HfZrO4 in Pc, Al on Hf's site next to F on O's site, an ordered alloy, in its lowest form at each charge by HSE06 (remark: the supercell may bias an open shell's anisotropy; not checked against measurements) => lowest principal value of the elastic dipole (positive if it expands the crystal) (charge -1, Fermi level at the valence band top) -1.9 eV, middle principal value of the elastic dipole (positive if it expands the crystal) (charge -1, Fermi level at the valence band top) 1.3 eV, highest principal value of the elastic dipole (positive if it expands the crystal) (charge -1, Fermi level at the valence band top) 5.0 eV
diamond cubic Si, Cl substitutional (ClSi), ground-state configuration in each charge state by HSE06 (remark: the spin is unsure) => lowest principal value of the elastic dipole (positive if it expands the crystal) (charge +1, Fermi level at the valence band top) 2.5 eV, middle principal value of the elastic dipole (positive if it expands the crystal) (charge +1, Fermi level at the valence band top) 7.5 eV, highest principal value of the elastic dipole (positive if it expands the crystal) (charge +1, Fermi level at the valence band top) 9.8 eV